Calculated properties

We ran r²SCAN with a full core hole on an O atom (neighbours Zn at 1.92 Å (which has 4 O), Zn at 1.97 Å (4 O), Ga at 1.99 Å (5 O), Zn at 2.08 Å (4 O)) in amorphous Ga-Zn oxide (Ga:Zn = 1:5) (defect-free, quenched sample 1, 1 eV broadening, energy scale calibrated to ZnO's measured peak) (remark: not checked against measurements; a learned potential made the glass) and found that its O K-edge absorption intensity at the top of peak 1 of 4 (as a cross section) is 1.08 Mb, its O K-edge XAS intensity at the top of peak 2 of 4 (as a cross section) is 0.91 Mb, its O K-edge XANES peak cross-section (peak 3 of 4) is 0.73 Mb and its photoabsorption cross-section σ at O K-edge peak 4 of 4 is 0.39 Mb.